Simulation summary

alpha-Al2O3 (space group R-3c), C on Al's site next to C on Al's site, charge -2, atom: O with 3 Al at 1.74 to 1.82 Å, 2.0 Å from the defect; r2SCAN meta-GGA (remark: leaves out electrons in basins with no nucleus); ground-state q_Bader(O) -1.64 e; change in O Bader charge relative to the perfect crystal 0.03 e
bare amorphous InGaZnO4, surface O atom (bonded to Ga, Zn and In, and to Mg of the adsorbate; 2.0 Å below the adsorbate-free surface's top heavy atom) beside reacted MgCp2 (split into C5H5Mg (on O and Zn) and C5H5 (on In)), coverage 0.86 per nm²; r2SCAN on r2SCAN+rVV10 geometries (remark: one small patch, and a learned potential made the glass; other products may be lower); Bader atomic charge q(O) in the electronic ground state -1.36 e; O Bader charge (core-hole state, incl. hole charge) -0.84 e
α-cristobalite SiO2(101) with 4.9 single silanols per nm², surface O atom (bonded to H and Si, and to Hf of the adsorbate; level with the adsorbate-free surface's top heavy atom) beside the adsorbed product of the step O-HfCl3* + HCOOH → O-HfCl2(O2CH)* + HCl (earlier: HfCl4 binds at O-H and loses Cl as HCl), coverage 0.61 per nm²; r2SCAN on r2SCAN+rVV10 geometries (remark: the product may have lower forms); Bader atomic charge q(O) in the electronic ground state -1.46 e; O Bader charge (core-hole state, incl. hole charge) -0.92 e
TiN(001)/monoclinic HfO2(010)/TiN(001) capacitor, O atom (bonded to 2 Hf at 1.97 to 2.01 Å with an angle of 140°; 4.3 Å into the monoclinic HfO2(010) from the electrode's outer plane) in a stack; r2SCAN meta-GGA (remark: one small model of the interface; the stack has a lower, rebuilt form); net atomic charge of O from Bader analysis of the ground state -1.33 e; core-hole-induced increase in on-site electron occupation for bands within about 1 eV of EF 0.00